First-principles data

Sn₃Ge₆Si [R3m, No. 160], (0001)-plane biaxial strain: -1% by DFT (PBEsol) → V/N 25.6 A^3/atom
AlTiP₂ [P-4m2, No. 115] by SevenNet-l3i5 (machine-learned potential) → V/N 21.6 A^3/atom